Simulation summary

aniline adsorbed on α-cristobalite SiO2(101) with 4.9 NH2 per nm² (not dissociated, surface concentration 0.61E14 cm-2) was studied in r²SCAN+rVV10 (remark: not checked against measurements; the surface is metastable, as it has a lower form), where its adsorption energy (negative if bound) equals -0.74 eV. SiH2Cl2 adsorbed on Si-terminated TaSi2(10-12) precovered with 7.9 CH3O per nm² (1.53 nm² cell) was studied in RPBE//rev-vdW-DF2 (remark: the same calculation in rev-vdW-DF2 missed its lab check on clean surfaces; the surface itself rearranges; the layer rearranges into a lower form than its reference; an adsorbed state may be short-lived; it may split as it lands; the layer has a lower arrangement that the search missed; the search may have missed a lower arrangement of the layer; may include a further rebuilding of the surface), where its adsorption energy (negative if bound) equals 0.20 eV. Within r²SCAN+rVV10//rev-vdW-DF2, SiBr2 adsorbed on Si-terminated NbSi2(10-12) precovered with 15.6 Si per nm² (1.53 nm² cell) (remark: the same calculation in rev-vdW-DF2 missed its lab check on clean surfaces; the surface itself rearranges; an adsorbed state may be short-lived; the layer has a lower arrangement that the search missed; the layer is metastable) is found to have an adsorption energy (negative if bound) of -2.95 eV. Al(CH3CH(CH2)CH3)3 adsorbed on Al/Ni-terminated NiAl(110) precovered with 3.0 (EtCp) per nm² (cell cross-section 1.64 nm^2) was studied in rev-vdW-DF2 (remark: this method missed its lab check on clean surfaces), where its adsorption energy (negative if bound) equals -0.87 eV. Within r²SCAN+rVV10, CF4 adsorbed on GaN(0001) with OH on 3/4 of the top Ga atoms and H2O on the remaining 1/4 (not dissociated, surface concentration 0.95E14 cm-2) (remark: not checked against measurements; the slab has an unscreened polarization field; the surface is metastable, as it has a lower form) is found to have an adsorption energy (negative if bound) of -0.23 eV. Within r²SCAN+rVV10, atomic nitrogen on bare m-ZrO2(001) (surface concentration 0.93E14 cm-2) (remark: not checked against measurements; distant slab atoms move, so it may depend on the cell's size; the surface is metastable, as it has a lower form; a bond of the surface opens) is found to have an adsorption energy (negative if bound) of -2.34 eV and an adsorption energy (against half a free N2 molecule) of 2.45 eV. Within optB88-vdW//rev-vdW-DF2, Al(CH3)3* on Al-terminated Al3Ti(110) precovered by CH3CH(CH3)O* at 3.6 nm⁻² (cell cross-section 1.4 nm^2) (remark: the same calculation in rev-vdW-DF2 missed its lab check on clean surfaces; an adsorbed state may be short-lived) is found to have an adsorption energy (negative if bound) of -0.55 eV. Within vdW-DF2, ruthenocene (RuCp2) on the adsorbate-free Ti(0001) surface (not dissociated, surface concentration 0.84E14 cm-2) (remark: the same calculation in r2SCAN+rVV10 missed its lab check; partly dissociated, with a bond stretched by over 18%) is found to have an adsorption energy (negative if bound) of -4.60 eV.